DFT results

PBEsol predicts that the band of the Si-Cl stretch of Cl bonded to Si (2 modes per cell) at the reacting site after the step SiH2Cl2(g) → SiH2Cl* + Cl* (at an adatom and the nearest rest atom (bare Si and bare Si)) on clean Si(111)-2×2 with adatoms (simulation cell of 1.5 nm²) (remark: not checked against measurements; the product may have lower forms; rough, from few k-points) has an IR band intensity per simulation cell (sum over both field directions parallel to the surface) of 64 km/mol. rev-vdW-DF2 predicts that the band of the rock of CH3 bonded to Si (2 modes per cell) at the reacting site after the step O-H* + SiMe2(NMe2)2 → O-SiMe(NMe2)2* + CH4 on OH-terminated amorphous SiO2 (4.1 OH nm⁻²) (simulation cell of 1.5 nm²) (remark: not checked against measurements; one small patch, and a learned potential made the glass; the product may have lower forms) has an infrared intensity I_⊥ (per cell, field perpendicular to the surface plane) of 13 km/mol.